## Ti-site Mg in amorphous Ti47N33O20, site-averaged
r2SCAN results
remark: a learned potential made the glass
Mg Bader charge: 1.71 e
Bader volume of Mg: 4.7 Å^3
Mg magmom: 0 μ_B
distance from Mg to its nearest neighbor: 2.04 angstrom

## rock-salt MgO, B_Mg–V_O pair, charge state +1
r2SCAN results
net Bader charge of one magnesium atom located 3.1 Å from the centre of the defect: 1.66 e
net Bader charge of one oxygen atom located 3.4 Å from the centre of the defect: -1.68 e
avg. Bader charge (2 O sites, 3.6 Å from defect center): -1.66 e
net Bader charge of one oxygen atom located 3.7 Å from the centre of the defect: -1.68 e
avg. Bader charge (2 Mg sites, 4.3 Å from defect center): 1.67 e

## 4H-SiC, Mg_Si–P_C pair, 4H polytype, charge -1, on the C site with 4 Si at 1.89 Å and the Si site with 4 C at 1.88 to 1.89 Å, atom: Mg with 4 C at 2.04 to 2.58 Å and 1 P at 2.32 Å, part of the defect
r2SCAN results
Mg Bader charge q (ground state): 1.56 e